Simulation summary

According to r2SCAN+rVV10, the reaction [C4H9S]* + CoCp(CO)2 → C5H5* + [C4H9S]Co(CO)2 (CoCp(CO)2 = dicarbonyl(cyclopentadienyl)cobalt) at a full inhibitor layer of butanethiol (bound by BuSH → C4H9S* + ½ H2; 5.7 per nm²) on bare ruthenium(0001) (slab cell with a surface area of 1.57 nm²) (remark: not checked against measurements; other bonds change too) has a net reaction energy with reactants and products at infinite separation of 2.57 eV. According to r2SCAN+rVV10, the reaction O-H* + ZrCp(NMe2)3 → O-Zr(C5H5)(NMe2)2* + HNMe2 (first ligand exchange) on hydroxylated wurtzite ZnO(0001) surface with a bridging OH density of 5.6 nm⁻² (lateral cell area of 1.08 nm²) (remark: not checked against measurements; other bonds change too; the polar slab has an unscreened field) has a net reaction energy including product desorption, from separated reactants to separated products of -2.25 eV, an energy of reaction from isolated reactants to adsorbed products, before any product desorbs of -2.70 eV and a desorption energy E_des (gaseous product) of 0.45 eV. According to optB88-vdW//rev-vdW-DF2, the bond scission of adsorbed CH3CO that gives CH2CO* and H* on rhodium (111) (remark: not checked against measurements) has a reaction energy for separately adsorbed reactants and products of 0.26 eV. According to RPBE//rev-vdW-DF2, the reaction Mo(NH2)(CO)2* → Mo(NH)(CO)2* + H* on Mo/N-terminated β-Mo2N(001) (remark: this method puts whole depositions too far uphill; the surface itself rearranges) has a reaction energy for separately adsorbed reactants and products of 0.70 eV. At the ωB97M-V//r2SCAN+rVV10 level, the reaction OH* + BuPO3H2 → O2P(OH)Bu* + H2O (BuPO3H2 = butylphosphonic acid) on amorphous SiO2 with a methylated surface, used as a model of SiOCH, having 2.8 Si-CH3 and 1.4 OH per square nanometer (slab cell with a surface area of 1.45 nm²) (remark: not checked against measurements; one patch of a glass that a learned potential made; the slab may have a lower form) shows an adsorbed-product state energy with respect to the isolated reactants of -0.88 eV, a net reaction energy with reactants and products at infinite separation of -0.37 eV, a reaction energy from the separated reactants to the separated products, with the surface annealed of -0.53 eV and a desorption energy E_des of the gas-phase product of 0.50 eV. At the RPBE//rev-vdW-DF2 level, NiCl2(ads) → NiCl(ads) + Cl(ads) on NiAl(110) with mixed Al/Ni termination (remark: this method puts whole depositions too far uphill) shows a reaction energy for separately adsorbed reactants and products of 0.25 eV. At the RPBE//rev-vdW-DF2 level, the cyclo[C(CH2CH3)(SiH2)CHCHCHCH](a) → cyclo[C(CH2CH3)(SiH)CHCHCHCH](a) + H(a) step on a NiSi2(111) slab with Si termination (remark: not checked against measurements) shows a reaction energy for separately adsorbed reactants and products of -0.30 eV. According to rev-vdW-DF2//r2SCAN+rVV10, the reaction O-H* + MoOF4 → O-MoF4(OH)* on amorphous Ta2O5 with 4.7 OH per nm² (1.27 nm² cell) (remark: not checked against measurements; one patch of a glass that a learned potential made; other bonds change too; the slab has a lower form) has a reaction energy from the separated reactants to the adsorbed products, with the surface annealed of -1.42 eV.